* rhombohedral Pt3STe3Se2 (R3): HSE06+D3(BJ) calculated bandgap energy 0.0 eV
* MgCu4Al (F-43m): HSE calculated bandgap energy 0.0 eV
* Ta2AlC MAX phase, (11-20) biaxial strain, ε = -1%: GGA-PBEsol lowest optical phonon frequency at Γ (imaginary shown as negative) 66.45 cm⁻¹
* orthorhombic BaZnInGa2 (Imm2): MACE-MPA-0 (machine-learned potential) formation energy from the elements -0.4 eV/atom
* orthorhombic ordered Ga0.25Al0.75N (Amm2), uniaxial [100] strain of +2%: r²SCAN maximum first-shell bond length around gallium 1.951 angstrom, ⟨ε⊥⟩ -0.490 %
* triclinic NbV3Se10 (P1): GGA-PBEsol volumetric mass density 6.044 g/cm³, avg. NN distance rNN 2.399 angstrom, unit-cell edge length a 6.255 angstrom, cell length b 6.260 angstrom, lattice parameter c 8.122 angstrom, average distance d_avg from Nb to the 6 nearest atoms 2.532 angstrom
* tetragonal In3Ga2Al2P7 (I-4m2): PET-OMAD-S (machine-learned potential) G_VRH 36.11 GPa, VRH Young's modulus 93.07 GPa, C11 130.8 GPa, C12 32.62 GPa, C13 56.91 GPa, C33 106.1 GPa
* CsCl-type ruthenium aluminide, (110) biaxial strain, ε = -1.5%: HSE lowest optical phonon frequency at Γ (imaginary shown as negative) 311.2 cm⁻¹